Calculations on 2H-WSe2 (P63/mmc) (+3% uniaxial strain along [11-20], other dimensions held) with GFN1-xTB (tight binding) yield a lowest optical phonon at the zone centre (negative if imaginary) of 20.38 cm⁻¹.